{"formula": "Ba4TeSe3", "sg": "Pmmm", "xc": "r2SCAN+rVV10", "nearest neighbours (Ba–Se) [Å]": 3.27, "nearest neighbours (Ba–Te) [Å]": 3.36}
{"formula": "Nb3Zn", "sg": "Pm-3m", "xc": "r²SCAN", "nearest neighbours (Nb–Nb) [Å]": 2.89, "nearest neighbours (Nb–Zn) [Å]": 2.89}
{"formula": "CsBiCdTe3", "sg": "Cmcm", "xc": "r2SCAN+rVV10", "nearest neighbours (Cd–Te) [Å]": 2.81, "nearest neighbours (Bi–Te) [Å]": 3.15, "nearest neighbours (Cs–Te) [Å]": 3.83}
{"formula": "Sc4CoTe", "sg": "P2_1/m", "xc": "r²SCAN", "nearest neighbours (Sc–Co) [Å]": 2.46, "nearest neighbours (Sc–Te) [Å]": 2.94}
{"formula": "LaPt4Ag", "sg": "F-43m", "xc": "r²SCAN", "nearest neighbours (Pt–Pt) [Å]": 2.68, "nearest neighbours (Pt–Ag) [Å]": 3.16, "nearest neighbours (La–Pt) [Å]": 3.17}
{"formula": "Ga5Al", "sg": "Cmmm", "xc": "r²SCAN", "nearest neighbours (Ga–Ga) [Å]": 2.77, "nearest neighbours (Ga–Al) [Å]": 2.80}
{"formula": "CaPdIO6", "sg": "P-31c", "xc": "r²SCAN", "nearest neighbours (I–O) [Å]": 1.89, "nearest neighbours (Pd–O) [Å]": 2.09, "nearest neighbours (Ca–O) [Å]": 2.38}
{"formula": "Zr3Zn2In", "sg": "P4/mmm", "xc": "r²SCAN", "nearest neighbours (Zr–Zn) [Å]": 2.90, "nearest neighbours (Zr–In) [Å]": 3.13}
{"formula": "Sr3Co2O6", "sg": "C2", "xc": "r2SCAN+U", "nearest neighbours (Co–O) [Å]": 1.78, "nearest neighbours (Sr–O) [Å]": 2.36}
{"formula": "Rb2PbGeBr6", "sg": "P2_1/c", "xc": "r2SCAN+rVV10", "nearest neighbours (Ge–Br) [Å]": 2.78, "nearest neighbours (Pb–Br) [Å]": 2.98, "nearest neighbours (Rb–Br) [Å]": 3.42}
{"formula": "Li2MgW2O8", "sg": "P-1", "xc": "r²SCAN", "nearest neighbours (W–O) [Å]": 1.76, "nearest neighbours (Li–O) [Å]": 1.98, "nearest neighbours (Mg–O) [Å]": 2.05}
{"formula": "MoPdPt", "sg": "Imm2", "xc": "r²SCAN", "nearest neighbours (Pd–Pt) [Å]": 2.71, "nearest neighbours (Mo–Pt) [Å]": 2.75}
{"formula": "KTmGeCl6", "sg": "P312", "xc": "r2SCAN+rVV10", "nearest neighbours (Tm–Cl) [Å]": 2.60, "nearest neighbours (Ge–Cl) [Å]": 2.66, "nearest neighbours (K–Cl) [Å]": 3.09}
{"formula": "Cs6RaI8", "sg": "R-3", "xc": "r2SCAN+rVV10", "nearest neighbours (Ra–I) [Å]": 3.50, "nearest neighbours (Cs–I) [Å]": 3.82}
{"formula": "YRh3", "sg": "R-3m", "xc": "r²SCAN", "nearest neighbours (Rh–Rh) [Å]": 2.61, "nearest neighbours (Y–Rh) [Å]": 3.00}
{"formula": "Tl3RhO6", "sg": "R-3", "xc": "r²SCAN", "nearest neighbours (Rh–O) [Å]": 2.00, "nearest neighbours (Tl–O) [Å]": 2.25}
{"formula": "SrInGe", "sg": "P6_3/mmc", "xc": "r²SCAN", "nearest neighbours (In–Ge) [Å]": 2.73, "nearest neighbours (Sr–In) [Å]": 3.28, "nearest neighbours (Sr–Ge) [Å]": 3.30}
{"formula": "GaMo4Se4S4", "sg": "F-43m", "xc": "r²SCAN", "nearest neighbours (Mo–S) [Å]": 2.35, "nearest neighbours (Ga–Se) [Å]": 2.38}
{"formula": "Mn3OF5", "sg": "C2/m", "xc": "r2SCAN+U", "nearest neighbours (Mn–O) [Å]": 1.92, "nearest neighbours (Mn–F) [Å]": 2.04}
{"formula": "MnCu2Zn", "sg": "Pmn2_1", "xc": "r²SCAN", "nearest neighbours (Cu–Zn) [Å]": 2.58, "nearest neighbours (Cu–Cu) [Å]": 2.59, "nearest neighbours (Mn–Cu) [Å]": 2.59}
{"formula": "Ba2CrF6", "sg": "Cmce", "xc": "r2SCAN+U", "nearest neighbours (Cr–F) [Å]": 1.95, "nearest neighbours (Ba–F) [Å]": 2.60}
{"formula": "SrSe3", "sg": "Pc", "xc": "r2SCAN+rVV10", "nearest neighbours (Se–Se) [Å]": 2.38, "nearest neighbours (Sr–Se) [Å]": 3.11}
{"formula": "Ag6CrF12", "sg": "R-3", "xc": "r²SCAN", "nearest neighbours (Cr–F) [Å]": 1.88, "nearest neighbours (Ag–F) [Å]": 2.15}
{"formula": "SrCa2LaPd", "sg": "P4/mmm", "xc": "r²SCAN", "nearest neighbours (La–Pd) [Å]": 2.81, "nearest neighbours (Ca–Pd) [Å]": 2.94, "nearest neighbours (Sr–Ca) [Å]": 4.06}